According to r²SCAN, Ti2HfO6 (space group P21/c) has a theoretical electronic band gap of 2.67 eV. At the HSE06 with spin-orbit coupling level, ZnIn2As2Te (space group Cc) shows a theoretical electronic band gap of 0.71 eV. At the r2SCAN+rVV10 level, Mn3GeTe (space group P4/nmm) shows a theoretical electronic band gap of 0.42 eV. According to HSE06, ordered BaZr0.25Ti0.75B2O6 (space group R-3c) has a theoretical electronic band gap of 4.34 eV. At the r²SCAN level, Ni3Sc3Y2 (space group P4mm) shows a theoretical electronic band gap of 0.00 eV. According to r²SCAN, Sr2GeO3 (space group P-3) has a theoretical electronic band gap of 3.02 eV. According to HSE06, ordered AgHg0.5Zn0.5Cl2 (space group I-42m) has a theoretical electronic band gap of 2.41 eV. At the r2SCAN+rVV10 level, ZnInSbTe (space group R-3m) shows a theoretical electronic band gap of 0.00 eV.